DFT results

Within HSE12, the Ca1 In2 Pt4 Y1(11-20) surface [P-6m2] (4.5 Å slab) is found to have a mean density of states in a window of roughly ±0.2 eV centred on E_F of 0.407 states/eV per atom. Within DFT-HSE06, the germania(001) surface [Pnma] (12.2 Å slab) is found to have a calculated band gap of 2.25 eV. When bulk GeO2 (rutile, P42/mnm) is measured, the band gap is 4.68 eV. Within DFT-PBEsol, Br4 Cl2 Rb2 Tc1 [I4/mmm] is found to have a bulk elastic modulus of 15 GPa. Within SG4, the Cr1 Mo4 W4(010) surface [Fmmm] (4.7 Å slab) is found to have a WF of 4.15 eV. the Be1 Na1 P1(11-20) surface [P-6m2] (9.1 Å slab) was studied in DFT-HSE06, where its calculated minimum direct energy gap equals 1.765 eV. the As1 P1 Sr2 Zn1(100) surface [P2_1/m] (14.1 Å slab) was studied in r2SCAN+rVV10, where its IP equals 3.17 eV. Within HSE06+D3, a 2D sheet of S4 Sn1 Zr1 [P2_1/m] (N = 2 layers) is found to have a calculated minimum direct energy gap of 2.297 eV. Within DFT-PBEsol, substitutional Mn on the Ni site in Ni2 Pd1 S4 [I4_1/amd] (1 out of 8) is found to have a mean density of states in a window of roughly ±0.4 eV centred on E_F of 0.539 states/eV per atom, a spin polarization near E_F of -8.41 %, a net magnetic moment of the simulation cell (spin only) of 1.823 μB and a maximum spin magnetic moment on a single atom of 2.051 μB. Substitutional Zr on the Nb site (4-fold site) in Nb5 O8 Sr1 [P4/m] (1 out of 10) was studied in MS1 (remark: doubtful: the average over energy may be far from the value at the Fermi level itself, and can even change the other way), where its mean density of states in a window of roughly ±0.4 eV centred on E_F equals 0.203 states/eV per atom. Within HSE12, the (110) surface of Ba2Sn3O8 [C2/m] (11.4 Å film) (remark: doubtful: it includes the strain energy of another functional's geometry) is found to have an E_surf of 0.83 J/m². Pt3TeS3Se2 [P3m1] was studied in r2SCAN+D3(BJ), where its mean density of states in a window of roughly ±0.4 eV centred on E_F equals 0.189 states/eV per atom. A neutral Li monovacancy in Al1 Ir1 Li1 Nb1 [F-43m] (32-atom cell, μ_i = μ_i(pure element)) was studied in PET-OMat-S (machine-learned potential), where its ΔE_f equals 0.66 eV. The (11-20) surface of SrBiO3 [R-3] (12.2 Å film) was studied in DFT-HSE06, where its calculated minimum direct energy gap equals 2.659 eV. the Al3 Ga2 Zr1(001) surface [C2/c] (15.6 Å slab) was studied in r2SCAN+SOC, where its E_surf equals 0.79 J/m². Within DFT-r2SCAN, vanadium [Fd-3m] is found to have an a-axis length of 6.894 Å, a crystallographic density D_x of 6.197 g/cm3, a mean nearest-neighbor separation of 2.578 Å and a minimum atomic pair distance r_min of 2.437 Å. In the lab, V (Im-3m) shows a density of 6100 kg/m³ (at STP). Within HISS, the F1 O3 Se1 Y1(010) surface [P2_1/m] (10.5 Å slab) is found to have a calculated band gap of 6.07 eV.